DFT results

* Zr2NiSiP (P6_3/mmc): DFT (r2SCAN) Ni NQCC (absolute value) 7.98 MHz, frequency of the uppermost Ni NQR line 3.99 MHz, EFG V_zz (Si) 1.91 ×10²¹ V/m², asymmetry parameter η of the Si EFG tensor 0.00, EFG V_zz (P) 1.84 ×10²¹ V/m², asymmetry parameter η of the P EFG tensor 0.00
* Ta3W2Cr (Cmmm): DFT (r2SCAN) number of electrons in occupied 5d states per Ta atom 4.0, barycentre of the filled part of the Ta 5d band referenced to the Fermi energy -2.20 eV, number of electrons in occupied 5d states per W atom 5.0, barycentre of the filled part of the W 5d band referenced to the Fermi energy -2.12 eV, number of electrons in occupied 3d states per Cr atom 5.1, barycentre of the filled part of the Cr 3d band referenced to the Fermi energy -1.62 eV